- a-HfO2/a-InGa3Zn2O8 stack, In atom (bonded to 3 O at 2.08 to 2.16 Å and 1 N at 2.16 Å; bonded to the added N; 6.0 Å into the amorphous InGa3Zn2O8 from the interface) at an O vacancy with added N (charge -1; 6.2 Å into the amorphous InGa3Zn2O8 from the interface) in a stack: HSE06 hybrid DFT (remark: one small model of the interface; includes a wider rearrangement of the stack) intrinsic-atomic-orbital (IAO) charge of In (ground state) 1.16 e
- amorphous SiO2 on amorphous InGaZnO4, In atom (bonded to 4 O at 2.09 to 2.15 Å and 1 F at 2.10 Å; bonded to the added F; 0.8 Å into the amorphous InGaZnO4 from the interface) at an O vacancy with added 2 F (charge 0; 1.3 Å into the amorphous InGaZnO4 from the interface) in a stack: HSE06 hybrid DFT (remark: one small model of the interface) intrinsic-atomic-orbital (IAO) charge of In (ground state) 1.32 e
- a-Al2O3/a-In3GaZn2O8 stack, In atom (bonded to 6 O at 2.07 to 2.46 Å; 6.8 Å into the amorphous In3GaZn2O8 from the interface) in a stack: HSE06 hybrid DFT (remark: one small model of the interface) intrinsic-atomic-orbital (IAO) charge of In (ground state) 1.20 e
- a-HfO2/a-InGaZnO4 stack, In atom (bonded to 6 O at 2.05 to 2.38 Å; 5.5 Å into the amorphous InGaZnO4 from the interface) in a stack: HSE06 hybrid DFT (remark: one small model of the interface) intrinsic-atomic-orbital (IAO) charge of In (ground state) 1.21 e
- Al2O3 on As-terminated In0.5Ga0.5As(001), In atom (bonded to 4 As at 2.58 to 2.84 Å; 2.3 Å into the In0.5Ga0.5As from the interface) in a stack: HSE06 hybrid DFT (remark: one small model of the interface; the alloy is an ordered stand-in) intrinsic-atomic-orbital (IAO) charge of In (ground state) 0.27 e
- amorphous HfO2 on amorphous In3GaZn2O8, In atom (bonded to 5 O at 2.05 to 2.20 Å; 5.2 Å into the amorphous In3GaZn2O8 from the interface) in a stack: HSE06 hybrid DFT (remark: one small model of the interface) intrinsic-atomic-orbital (IAO) charge of In (ground state) 1.22 e
- a-Al2O3/a-InGaZnO4 stack, In atom (bonded to 4 O at 2.02 to 2.14 Å; 3.1 Å from the defect's centre; 0.7 Å into the amorphous InGaZnO4 from the interface) at an O vacancy with added N (charge +3; spin moment 2 μB; 2.7 Å into the amorphous InGaZnO4 from the interface) in a stack: HSE06 hybrid DFT (remark: one small model of the interface; includes a wider rearrangement of the stack; atoms move off their sites) intrinsic-atomic-orbital (IAO) charge of In (ground state) 1.28 e